First-principles data

[r2SCAN] Li12Zn7CrSi4O24 in Pm, (100) surface, no spin: surface energy σ = 0.6 J m-2
[r2SCAN] As2 Cs2 Ni1(110) in Cmcm, no spin: surface energy σ = 0.2 J m-2
[r2SCAN] Ti3Mn3N in Fd-3m, (311) surface: surface energy σ = 2.3 J m-2
[r2SCAN] HfNbMn3Ga in P63mc, (10-10) surface: surface energy σ = 2.2 J m-2
[r2SCAN] Cu1 Fe1 Se2(100) in I-42d: surface energy σ = 0.4 J m-2
[r2SCAN] Be1 O6 V2(10-10) in P3_212 (remark: may be polar): surface energy σ = 1.1 J m-2
[r2SCAN] Ti2Cu3Al in P63/mmc, (10-10) surface: surface energy σ = 2.0 J m-2
[r2SCAN] Mg2Mn2C3 in C2/m, (31-1) surface: surface energy σ = 1.3 J m-2
[r2SCAN] Ba1 Na1 O6 Re1 Ta1(110) in F-43m: surface energy σ = 1.5 J m-2
[r2SCAN] O5 V2(20-3) in C2/m: surface energy σ = 0.1 J m-2
[r2SCAN] Fe3 Ga1 Si2 Ti3(10-11) in P-62m: surface energy σ = 2.4 J m-2
[r2SCAN] O1 Sc3 Zr1(20-1) in Cm: surface energy σ = 1.5 J m-2
[r2SCAN] Hg2 La1(10-12) in P6/mmm: surface energy σ = 0.8 J m-2
[r2SCAN] LiGe2P3 in Cmc21, (111) surface: surface energy σ = 0.7 J m-2
[r2SCAN] Cu4 Si1 Te4(211) in P222_1 (remark: perhaps lowered by a distortion): surface energy σ = 0.1 J m-2
[r2SCAN] Fe1 Pd6 Tm1(113) in P4/mmm: surface energy σ = 1.7 J m-2
[r2SCAN] Ge1 S2 Se1(120) in P2_12_12_1: surface energy σ = 0.3 J m-2
[r2SCAN] Ga1 Mn3 Sn4 Zr3(21-30) in P6_3/mmc: surface energy σ = 1.4 J m-2
[r2SCAN+rVV10] Ca4 P2 Te1(211) in I-42d: surface energy σ = 0.9 J m-2
[r2SCAN+rVV10] Se2 Th1(001) in Pnma: surface energy σ = 0.8 J m-2
[r2SCAN] C1 Co1 Lu1(210) in P2_1/c, no spin: surface energy σ = 1.6 J m-2
[r2SCAN] Ca3 Fe4 Sn12 Y1(110) in Pm-3n: surface energy σ = 0.7 J m-2
[r2SCAN] ZrWN2 in Pnma, (112) surface: surface energy σ = 1.9 J m-2
[r2SCAN] B9 Be1 Nb4 V12(001) in P4/mcc: surface energy σ = 3.0 J m-2
[r2SCAN] Nb1 O5 P1(111) in C2: surface energy σ = 0.4 J m-2
[r2SCAN+rVV10] Bi2 Fe1 Mo1 O7(110) in Cc: surface energy σ = 0.8 J m-2
[r2SCAN+U] Fe2 Ni1 O4(001) in C2/m (remark: may be polar): surface energy σ = 1.4 J m-2
[r2SCAN+rVV10] As1 Cs1 Te1(231) in I-4 (remark: perhaps lowered by a distortion): surface energy σ = 0.2 J m-2
[r2SCAN] Mg2 O12 Zr5(112) in P-1: surface energy σ = 0.9 J m-2
[r2SCAN] orthorhombic LaYO3(100): surface energy σ = 1.1 J m-2
[r2SCAN+rVV10] Sb4 Sn3(110) in P-43m: surface energy σ = 0.6 J m-2
[r2SCAN] SrSi6 in Cmcm, (001) surface: surface energy σ = 0.7 J m-2